Simulation summary

We ran r²SCAN on Ag<sub>2</sub>Na<sub>4</sub>BrCl<sub>5</sub> [#65] and found that its static dielectric constant is 8.
When RhSrP [#187] is calculated with rMS-RPBEl (remark: doubtful), the mean Fermi velocity is 3.578 10⁵ m/s.
We ran r²SCAN on Al<sub>4</sub>GaPN<sub>4</sub> [#1] and found that its mean electron effective mass is 0.38 m_e.
We ran rMS-RPBEl on ordered SrS<sub>0.25</sub>Se<sub>0.75</sub> [#47] and found that its volume is 31 Å³/atom.
When Ge<sub>4</sub>RuP<sub>4</sub> [#1] ((001)-plane biaxial strain: -3%) is calculated with HSE06, the calculated band gap is 1.9 eV.
When CuMo<sub>4</sub>Nb<sub>3</sub> [#139] is calculated with r²SCAN, the formation energy is 0.1 eV/atom.
When Sr2ZnO2Br2 [C2/m] (-1% biaxial strain in the (100) plane) is calculated with MGGAC, the calculated band gap is 4.8 eV.
When SnZrBa<sub>2</sub>N<sub>4</sub> [#82] is calculated with PET-OMAD-S (machine-learned potential), the volume is 19 Å³/atom.
We ran r2SCAN+rVV10 on Mo<sub>4</sub>HfSe<sub>10</sub> [#164] (constrained to the HfSn<sub>4</sub>Se<sub>10</sub> lattice) (remark: doubtful: two programs disagree under rVV10) and found that its density of states within about 0.4 eV of the Fermi level is 0.511 states/eV per atom, its spin polarisation near the Fermi level is 90.97 % and its largest spin moment on one atom is 1.969 μB.
We ran PBEsol on PtRu<sub>2</sub> [#139] and found that its resistivity times mean free path, ρλ (in the basal plane) is 4.358 10⁻¹⁶ Ω m² and its resistivity times mean free path, ρλ (along c) is 9.772 10⁻¹⁶ Ω m².
When Lu2In3Ga3N8 [P3m1] (on the lattice of Sc2In3Ga3N8) is calculated with PBEsol (remark: without LO-TO splitting), the highest zone-center phonon frequency is 717 cm-1.
When WS<sub>2</sub> [#166] is calculated with rVV10, the density of states within about 0.4 eV of the Fermi level is 0.444 states/eV per atom and the highest zone-centre vibration of the computed cell is 362.4 cm⁻¹.